Formula; Case; Theory; Remark; Segregation energy from a substitutional site in bulk W (negative if bound) [eV]
Si at the Σ3 (111)[11̄0] symmetric tilt grain boundary of bcc W; replacing W at the most compressed boundary site, coverage of one solute atom per 0.70 nm²; r2SCAN meta-GGA; this method missed its lab check; -1.36